SnIn4Te7 (Pc) / r²SCAN+rVV10 / ΔHf: -0.4 eV per atom
ThBa2Se4 (Pbam) / r²SCAN+rVV10 / ΔHf: -2.3 eV per atom